Calculated properties

amorphous InGaZnO4 (cooled at 3 K/ps), O atom (of a hydroxyl; neighbours In at 2.22 Å (which has 6 O), In at 2.25 Å (6 O), Zn at 2.32 Å (5 O); H at 0.976 Å; 0.98 Å from the defect) at interstitial H (charge +1; as a hydroxyl; nearest metals Zn at 2.3 Å, In at 2.7 Å, In at 2.7 Å, In at 2.8 Å and Zn at 3.0 Å), 1 eV broadening, energy scale calibrated to ZnO's measured peak / LAK with a full core hole on r2SCAN geometries (remark: such values missed their lab check; a learned potential made the glass) / photon energy at which the O K-edge absorption cross section first reaches 0.25 Mb: 533.48 eV / E$_{centroid}$ (O K-edge XAS, 528–548 eV): 538.99 eV / O K-edge XAS peak position (1st of 2 peaks): 535.6 eV / hν at the 2nd of 2 O K-edge absorption maxima: 539.4 eV